Simulation summary

PBEsol gives CsHgTlCl6 (space group P312) (+1% uniaxial strain along [11-20]) a cell volume per atom of 34.3 A^3/atom.

PET-OMat-S (machine-learned potential) gives Al6ScCa (space group P4/mmm) a wavenumber of the lowest-lying optical phonon at the Brillouin zone centre (negative if imaginary) of 149.8 cm^-1.

r2SCAN gives AlBi2TiO6 (space group R3) a bulk modulus of 115 GPa.

MACE-MPA-0 (machine-learned potential) predicts that LiZrPtIn (space group P4/nmm) has a G_VRH of 34.08 GPa, an E_Hill of 90.88 GPa, a single-crystal elastic constant C11 of 159.9 GPa, a single-crystal elastic constant C12 of 32.31 GPa, a single-crystal elastic constant C13 of 73.60 GPa and a single-crystal elastic constant C33 of 142.3 GPa.

BEEF-vdW predicts that Al2Fe7 (space group P-3m1) has a magnetization M of 1.61 μ_B/atom.

HSE06 predicts that RbNCO (space group R3m) (remark: without LO-TO splitting) has a highest Γ-point phonon frequency of 2257 cm^-1.

HSE06+D3 predicts that C8O4Te2 (space group Pnnm) ((001) biaxial strain, ε = +2%) has a calculated lowest direct bandgap of 1.707 eV.

PBEsol gives Ni2Y2O7 (space group Fd-3m) an E_f of -2.10 eV/atom.

mBJ gives LiSr2AuO4 (space group P4/mmm) (-2% biaxial strain in the (001) plane) a harmonic mean of the directional hole effective masses of 1.500 mₑ.

r2SCAN predicts that Ru2MoTi (space group P4/mmm) ((100) biaxial strain, ε = +1.6%) has a mean Fermi speed of 4.484 10⁵ m/s, a total energy per atom referenced to zero strain of 10.21 meV/atom and a mean in-plane stress σ_∥ (positive = tensile) of 7.282 GPa.

AM05 gives RbIBr6 (space group R-3m) an E_f of -0.70 eV/atom.

HSE06 gives NdCeMg4Si4 (space group I4/mmm) a calculated E_g of 0.00 eV.